{"formula": "Ti_Se in free-standing monolayer 2H-WSe2", "xc": "HSE06 hybrid DFT", "remark": "such sites, shapes and spins missed their lab check", "spin magnetic moment per supercell, charge state -1 [μB]": 1, "nearest-neighbour Ti–W distance in charge state -1 [Å]": 2.68, "Bader charge of the Ti atom in charge state -1 [e]": 1.08}
{"formula": "interface between SiO2 and Si(111) in model 2", "case": "Si dangling bond (backed by three Si, a centre of the Pb family) near the interface, located in Si, interface 1 at a distance of 1.6 Å", "xc": "HSE06 hybrid DFT", "remark": "one site in one model", "total spin magnetic moment (q = -1) [μB]": 0.00, "nearest-neighbour distance of the Si atom (Si–Si), q = -1 [Å]": 2.368, "net atomic charge on the Si atom from IAO population analysis, charge state -1 [e]": -0.26}
{"formula": "an adatom of Pd on free-standing monolayer h-BN", "xc": "HSE06 hybrid DFT", "remark": "such sites, shapes and spins missed their lab check", "spin magnetic moment per supercell, charge state +1 [μB]": 1, "nearest-neighbour Pd–B distance in charge state +1 [Å]": 2.28, "Bader charge of the Pd atom in charge state +1 [e]": 0.57, "spin magnetic moment per supercell, charge state 0 [μB]": 0.0, "nearest-neighbour Pd–N distance in charge state 0 [Å]": 2.15, "Bader charge of the Pd atom in charge state 0 [e]": 0.04}
{"formula": "an adatom of N on free-standing monolayer InSe", "xc": "HSE06 hybrid DFT", "remark": "the same atoms are lower as another defect; such sites, shapes and spins missed their lab check", "spin magnetic moment per supercell, charge state +1 [μB]": 2, "nearest-neighbour N–Se distance in charge state +1 [Å]": 1.71, "Bader charge of the N atom in charge state +1 [e]": -0.90, "spin magnetic moment per supercell, charge state 0 [μB]": 1, "nearest-neighbour N–Se distance in charge state 0 [Å]": 1.79, "height of the N atom above the outermost atomic plane (q = 0) [Å]": 0.52}
{"formula": "Y on Mo's site in free-standing monolayer 2H-MoTe2", "xc": "HSE06 hybrid DFT", "remark": "the spin is unsure; such sites, shapes and spins missed their lab check", "spin magnetic moment per supercell, charge state 0 [μB]": 3}
{"formula": "Cu_Mo in free-standing monolayer 2H-MoS2", "xc": "HSE06 hybrid DFT", "remark": "the spin is unsure; such sites, shapes and spins missed their lab check", "spin magnetic moment per supercell, charge state +1 [μB]": 2}
{"formula": "V_O defect in the interface region of Si4O5N2 on Si(001)", "case": "0.6 Å from interface 1 in a-Si4O5N2, coordinated by 2 Si", "xc": "HSE06 hybrid DFT", "remark": "one site in one model", "total spin magnetic moment (q = -1) [μB]": 1, "nearest Si–Si spacing across the vacancy for q = -1 [Å]": 4.41, "maximum on-site spin moment from Hirshfeld partitioning, on Si, charge state -1 [μB]": 0.63}
{"formula": "Cr on Se's site in free-standing monolayer 2H-MoSe2", "xc": "HSE06 hybrid DFT", "remark": "such sites, shapes and spins missed their lab check", "spin magnetic moment per supercell, charge state +1 [μB]": 5, "nearest-neighbour Cr–Mo distance in charge state +1 [Å]": 2.88, "Bader charge of the Cr atom in charge state +1 [e]": 0.66, "nearest-neighbour Cr–Mo distance in charge state 0 [Å]": 2.76, "Bader charge of the Cr atom in charge state 0 [e]": 0.64, "nearest-neighbour Cr–Mo distance in charge state -1 [Å]": 2.74}
{"formula": "C on Si's site near the interface of nitrided SiO2 on the polar faces of 4H-SiC", "case": "5.8 Å into the 4H-SiC from interface 1, the Si face, (0001), of 4H-SiC against nitrided SiO2, at a site bonded to 4 C", "xc": "HSE06 hybrid DFT", "remark": "one site in one model", "total spin magnetic moment (q = 0) [μB]": 0.00, "nearest-neighbour distance of the C atom (C–C), q = 0 [Å]": 1.633, "net atomic charge on the C atom from IAO population analysis, charge state 0 [e]": 0.09}
{"formula": "Sb on W's site in free-standing monolayer 2H-WS2", "xc": "HSE06 hybrid DFT", "remark": "such sites, shapes and spins missed their lab check", "spin magnetic moment per supercell, charge state +1 [μB]": 2, "nearest-neighbour Sb–S distance in charge state +1 [Å]": 2.49, "Bader charge of the Sb atom in charge state +1 [e]": 1.59, "spin magnetic moment per supercell, charge state 0 [μB]": 1, "nearest-neighbour Sb–S distance in charge state 0 [Å]": 2.48, "Bader charge of the Sb atom in charge state 0 [e]": 1.56}
{"formula": "interstitial H near the interface of amorphous HfO2 on amorphous In3GaZn2O8", "case": "0.6 Å into the amorphous HfO2 from interface 1, bonded to 1 O at charge +1, bonded to 2 Hf + 1 Zn at charge -1", "xc": "HSE06 hybrid DFT", "remark": "one site in one model", "total spin magnetic moment (q = +1) [μB]": 0.00, "nearest-neighbor distance of the H atom, to O, charge state +1 [Å]": 0.967, "net atomic charge on the H atom from IAO population analysis, charge state +1 [e]": 0.38}
{"formula": "interstitial H near the Si3N4/Si(001) interface", "case": "d = 0.3 Å into Si from interface 2, N-bonded (1) for q = +1, Si-bonded (1) for q = -1", "xc": "HSE06 hybrid DFT", "remark": "one site in one model", "total spin magnetic moment (q = +1) [μB]": 0.00, "nearest-neighbor distance of the H atom, to N, charge state +1 [Å]": 1.027, "net atomic charge on the H atom from IAO population analysis, charge state +1 [e]": 0.31}
{"formula": "vacancy of Se in free-standing monolayer MoSSe (Janus 2H)", "xc": "HSE06 hybrid DFT", "remark": "such sites, shapes and spins missed their lab check", "spin magnetic moment per supercell, charge state +1 [μB]": 1, "spin magnetic moment per supercell, charge state 0 [μB]": 0.0, "spin magnetic moment per supercell, charge state -1 [μB]": 1}
{"formula": "oxygen vacancy with incorporated fluorine near the interface of amorphous SiO2 on amorphous InGaZnO4, model 2", "case": "5.7 angstroms inside the SiO2 (amorphous) from interface 1", "xc": "HSE06 hybrid DFT", "remark": "one site in one model", "total spin magnetic moment (q = +1) [μB]": 0.00, "nearest-neighbor distance of the F atom, to Si, charge state +1 [Å]": 1.737, "net atomic charge on the F atom from IAO population analysis, charge state +1 [e]": -0.45}
{"formula": "an N dangling bond (backed by three Ga) with O in place of the N near the interface of Si3N4 on the polar faces of GaN", "case": "1.0 Å into the GaN from interface 2, the N face, (000-1), of GaN against Si3N4", "xc": "HSE06 hybrid DFT", "remark": "one site in one model", "total spin magnetic moment (q = 0) [μB]": 0.00, "nearest-neighbor distance of the O atom, to Ga, charge state 0 [Å]": 1.883, "net atomic charge on the O atom from IAO population analysis, charge state 0 [e]": -0.74}
{"formula": "an O vacancy with added H and F near the interface of amorphous Al2O3 on amorphous InGaZnO4", "case": "0.6 Å into the amorphous Al2O3 from interface 1", "xc": "HSE06 hybrid DFT", "remark": "one site in one model", "total spin magnetic moment (q = +2) [μB]": 0.00}